First-principles data

formula	symmetry	theory	remark	energy of formation [eV/atom]
ordered Sn1.25Si0.75C	Pm	PBE+rVV10L	doubtful: it includes the strain energy of another functional's geometry	0.59
Pb3S2Se	I4/mmm	TPSS	-	-0.58
PbCaH4	Pmn21	DFT (PBEsol)	-	-0.09
HfBaSb2	I4/mmm	DFT (PBEsol)	-	-0.64